First-principles data

CaAg2In (space group Fm-3m) | DFT (LDA) | V/N 20 Å³/atom
Pt$_{3}$Si (space group I4/mcm) | optPBE-vdW | V/N 15 Å³/atom
LiPtH (space group P4/mmm) | r²SCAN+SOC | V/N 10 Å³/atom
ordered ScSe$_{0.5}$S$_{0.5}$ (space group P6$_{3}$/mmc) | DFT (LDA) | V/N 18 Å³/atom
La$_{2}$Ir (space group Pnnm) | BEEF-vdW | V/N 34 Å³/atom
YScSb (space group P4/nmm) | DFT-HSE06 | V/N 25 Å³/atom
VRuIrGa (space group F$\bar{4}$3m), at 3 gigapascals | DFT-HSE06 | V/N 13 Å³/atom
Si$_{13}$C (space group I$\bar{4}$m2) | DFT-r2SCAN | V/N 19 Å³/atom